Within r2SCAN meta-GGA, ordered Zr0.5Ti0.5B2(11-20) [P6/mmm, No. 191] (slab thickness = 4.6 Å) (remark: doubtful) is found to have an electronic density of states near the Fermi level (within about 0.2 eV) of 0.369 states/eV per atom. Within r2SCAN+SOC, Al6Sc2Y(10-10) [P6/mmm, No. 191] (slab thickness = 13.4 Å) (remark: doubtful: it includes the strain energy of another functional's geometry) is found to have a specific surface energy of 1.36 J/m2.